ordered Hg₀.₄Cd₀.₄Zn₀.₂Te [I-4m2], F at an interstitial site
functional: r²SCAN+rVV10
relaxation volume Ω_rel of an interstitial fluorine atom: 1.6 Å3
Δμ_tot of the cell upon incorporation of a single F atom: 0.00 μB